Calculations on Ga2AlP2N in Cm, no. 8 with PBEsol yield a formation energy from the elements of -0.5 eV/atom. Calculations on CeAg2In Heusler compound with r2SCAN (remark: without LO-TO splitting) yield a highest phonon wavenumber at q = 0 (without LO–TO splitting) of 135 1/cm. Calculations on Ba2SrCaS4 in P2/m, no. 10 (uniaxial ε_[100] = +2.25%, ε_⊥ = 0) with PET-OMAD-S (machine-learned potential) (remark: without LO-TO splitting) yield a highest phonon wavenumber at q = 0 (without LO–TO splitting) of 239 1/cm. With PBEsol+DMFT, we obtain for YCo3B2 in P6/mmm a largest screened d-shell local moment in the paramagnetic phase of 0.145 μB, a max. instantaneous d moment of 1.420 μB and a quasiparticle mass renormalisation of 1.322. Calculations on BiAsTe2S in P2/m, no. 10 with LDA (remark: without LO-TO splitting) yield a highest phonon wavenumber at q = 0 (without LO–TO splitting) of 238 1/cm. With PBEsol, we obtain for Sr6SnGeNF in F-43m, no. 216 a formation energy from the elements of -1.2 eV/atom. Calculations on W3Te4 in P63/m, no. 176 (-1.5% uniaxial deformation along [1-100]) with PET-OMat-S (machine-learned potential) yield a min. optical phonon freq. at Γ (imag. as negative) of 49.20 1/cm. With MACE-MPA-0 (machine-learned potential), we obtain for LaNb2Ir2 in Fmmm, no. 69 a mean atomic volume of 21 A^3/atom.